DFT results

compound; space group; theory; remark; result
rocksalt VC; -; r2SCAN+rVV10//rev-vdW-DF2; not checked against measurements; formation enthalpy at 298 K including harmonic vibrational contributions -0.592 eV per atom
Ni3C; R-3c; optB88-vdW//rev-vdW-DF2; not checked against measurements; formation enthalpy at 298 K including harmonic vibrational contributions 0.044 eV per atom
MoI4; Cmc2_1; optB88-vdW//rev-vdW-DF2; "not checked against measurements; open d shells are described poorly without a U"; ΔHf(298 K) from Mo(s) and I2(g, 1 bar), harmonic approximation -0.536 eV per atom
C36 TaZn2; P63/mmc; RPBE//rev-vdW-DF2; not checked against measurements; formation enthalpy at 298 K including harmonic vibrational contributions -0.062 eV per atom
V2H; C2/m; rev-vdW-DF2; not checked against measurements; ΔHf(298 K) from V(s) and H2(g, 1 bar), harmonic approximation -0.144 eV per atom
MgNi2-type NbZn2; -; RPBE//rev-vdW-DF2; not checked against measurements; formation enthalpy at 298 K including harmonic vibrational contributions -0.134 eV per atom
Cu2P7; C2/m; rev-vdW-DF2; not checked against measurements; formation enthalpy at 298 K including harmonic vibrational contributions, with solid Cu and black phosphorus as reference states -0.113 eV per atom
Mo4O11; P21/c; r2SCAN+rVV10//rev-vdW-DF2; "not checked against measurements; has imaginary modes; its phonons are doubtful"; ΔHf(298 K) from Mo(s) and O2(g, 1 bar), harmonic approximation -2.109 eV per atom